Calculated properties

- AlCuNiTi (#216): rMS-RPBEl average DOS within approximately ±0.2 eV of the Fermi level 0.509 states/eV per atom, ⟨v_F⟩ 3.364 10⁵ m/s
- PtFe2 (#65), on the lattice of Fe2Co: WC average DOS within approximately ±0.2 eV of the Fermi level 1.084 states/eV per atom, spin polarization near E_F -31.42 %, largest on-site spin moment 2.526 μ_B